Calculated properties

Formula	Case	Functional	Remark	Electric quadrupole coupling constant C_Q of the ²H nucleus [MHz]	η_Q
Ga2O3 (amorphous)	H atom (of a hydroxyl; nearest O at 0.978 and 1.98 Å; its O has Ga at 1.83 Å (which has 4 O), Ga at 2.03 Å (6 O)) at interstitial H (charge -1; as a hydroxyl; nearest metals Ga at 2.3 Å, Ga at 2.5 Å, Ga at 2.7 Å, Ga at 2.8 Å and Ga at 3.0 Å)	DFT-r2SCAN	such values missed their lab check, which had only other elements; a learned potential made the glass; metals trap two of the electrons; includes a lasting rearrangement of the glass	0.251	0.12
amorphous multicomponent oxide with In, Ga and Zn cations in a mole ratio of 2:1:3	H atom (of a hydroxyl; nearest O at 0.980 and 2.34 Å; its O has Zn at 2.00 Å (which has 4 O), In at 2.14 Å (5 O), In at 2.15 Å (5 O); H at 1.58 Å) at an O vacancy with two H 3.6 and 3.9 Å away (charge +2; as one H on metal and a hydroxyl; the missing O was bonded to 1 In and 3 Zn; the metals nearest to the vacant site are Zn at 1.7 Å, Zn at 2.2 Å, Zn at 2.2 Å, In at 2.5 Å and Zn at 3.0 Å)	LAK on r2SCAN geometries	such values missed their lab check, which had only other elements; a learned potential made the glass	0.247	0.05
Ga-Zn-O in the amorphous phase (Ga:Zn at. ratio 5:1)	H atom (neighbours Ga at 1.53 Å (which has 3 O), Zn at 2.17 Å (5 O); nearest O at 2.43 and 2.62 Å) at interstitial H (charge -1; as H on metal; nearest metals Ga at 1.5 Å, Zn at 2.2 Å, Ga at 2.7 Å, Ga at 3.0 Å and Ga at 3.3 Å)	LAK on r2SCAN geometries	such values missed their lab check, which had only other elements; a learned potential made the glass; usually not the lowest form at this charge; includes a lasting rearrangement of the glass	0.090	0.10
Ga-Zn-O in the amorphous phase (Ga:Zn at. ratio 1:2)	H atom (neighbours Zn at 1.53 Å (which has 3 O); nearest O at 2.81 and 2.86 Å) at an O vacancy holding two H (charge 0; as two H on metals; the missing O was bonded to 1 Ga and 3 Zn; nearest metals Ga at 1.8 Å, Zn at 2.1 Å, Zn at 2.2 Å, Zn at 3.1 Å and Zn at 3.2 Å)	LAK on r2SCAN geometries	such values missed their lab check, which had only other elements; a learned potential made the glass; includes a lasting rearrangement of the glass	0.074	0.04
amorphous Ga-Zn oxide (Ga:Zn = 2:1)	H atom (neighbours Ga at 1.59 Å (which has 3 O), Zn at 1.92 Å (4 O); nearest O at 2.54 and 2.72 Å) at an O vacancy holding one H (charge +1; as H on metal; the missing O was bonded to 2 Ga and 1 Zn; nearest metals Ga at 1.7 Å, Zn at 2.0 Å, Ga at 2.5 Å, Zn at 2.9 Å and Ga at 3.1 Å)	LAK on r2SCAN geometries	such values missed their lab check, which had only other elements; a learned potential made the glass; includes a lasting rearrangement of the glass	0.076	0.25
In-Ga-O in the amorphous phase (In:Ga at. ratio 2:1)	H atom (neighbours In at 1.78 Å (which has 4 O), In at 2.00 Å (4 O); nearest O at 2.22 and 2.64 Å) at interstitial H (charge -1; as H on metal; nearest metals In at 1.8 Å, In at 2.0 Å, Ga at 2.4 Å, Ga at 3.3 Å and Ga at 3.6 Å)	HSE06 on r2SCAN geometries	such values missed their lab check, which had only other elements; a learned potential made the glass; usually not the lowest form at this charge	0.049	0.79
In-Zn-O in the amorphous phase (In:Zn at. ratio 1:5)	H atom (neighbours Zn at 1.68 Å (which has 3 O), In at 2.19 Å (4 O); nearest O at 2.73 and 2.93 Å) at an O vacancy holding two H (charge 0; as two H on metals; the missing O was bonded to 2 In and 2 Zn; nearest metals Zn at 1.9 Å, In at 2.2 Å, In at 2.5 Å, Zn at 2.7 Å and Zn at 3.6 Å)	LAK on r2SCAN geometries	such values missed their lab check, which had only other elements; a learned potential made the glass	0.049	0.32
In-Zn-O in the amorphous phase (In:Zn at. ratio 1:2)	H atom (neighbours Zn at 1.69 Å (which has 3 O), In at 2.08 Å (5 O), Zn at 2.16 Å (4 O); nearest O at 2.63 and 2.84 Å) at an O vacancy holding one H (charge +1; as H on metal; the missing O was bonded to 2 In and 2 Zn; nearest metals Zn at 2.0 Å, In at 2.1 Å, Zn at 2.1 Å, In at 2.5 Å and Zn at 2.9 Å)	HSE06 on r2SCAN geometries	such values missed their lab check, which had only other elements; a learned potential made the glass	0.042	0.33
amorphous multicomponent oxide with In, Ga and Zn cations in a mole ratio of 5:1:6	H atom (neighbours In at 1.83 Å (which has 5 O); nearest O at 2.46 and 2.52 Å) at interstitial H (charge -1; as H on metal; nearest metals In at 1.8 Å, Ga at 2.2 Å, Zn at 2.6 Å, Zn at 2.7 Å and Ga at 2.9 Å)	LAK on r2SCAN geometries	such values missed their lab check, which had only other elements; a learned potential made the glass; usually not the lowest form at this charge	0.039	0.24
amorphous multicomponent oxide with In, Ga and Zn cations in a mole ratio of 2:3:1	H atom (neighbours Zn at 1.65 Å (which has 4 O), Ga at 1.69 Å (4 O); nearest O at 2.35 and 2.46 Å) at interstitial H (charge -1; as H on metal; nearest metals Zn at 1.6 Å, Ga at 1.7 Å, Ga at 3.2 Å, Ga at 3.5 Å and Zn at 3.6 Å)	DFT-r2SCAN	such values missed their lab check, which had only other elements; a learned potential made the glass; usually not the lowest form at this charge	0.088	0.14
In-Ga-O in the amorphous phase (In:Ga at. ratio 1:1)	H atom (of a hydroxyl; nearest O at 0.966 and 2.39 Å; its O has Ga at 1.90 Å (which has 5 O), In at 2.08 Å (5 O)) at interstitial H (charge +1; as a hydroxyl; nearest metals In at 2.5 Å, Ga at 2.5 Å, Ga at 2.7 Å, Ga at 3.1 Å and Ga at 3.1 Å)	HSE06 on r2SCAN geometries	such values missed their lab check, which had only other elements; a learned potential made the glass; includes a lasting rearrangement of the glass	0.299	0.05
In-Ga-O in the amorphous phase (In:Ga at. ratio 3:1)	H atom (neighbours In at 1.85 Å (which has 5 O), In at 1.95 Å (5 O); nearest O at 2.49 and 2.63 Å; H at 2.08 Å) at an O vacancy holding two H (charge 0; as two H on metals; the missing O was bonded to 3 In and 1 Ga; nearest metals Ga at 2.1 Å, In at 2.2 Å, In at 2.2 Å, In at 2.3 Å and In at 3.6 Å)	LAK on r2SCAN geometries	such values missed their lab check, which had only other elements; a learned potential made the glass	0.073	0.04
amorphous In-Ga-Zn oxide (In:Ga:Zn = 1:2:1)	H atom (neighbours Ga at 1.55 Å (which has 3 O); nearest O at 2.73 and 2.77 Å) at an O vacancy holding one H (charge +1; as H on metal; the missing O was bonded to 1 In and 2 Ga; nearest metals Ga at 1.6 Å, Ga at 2.8 Å, In at 2.8 Å, In at 2.9 Å and Zn at 3.2 Å)	DFT-r2SCAN	such values missed their lab check, which had only other elements; a learned potential made the glass	0.078	0.09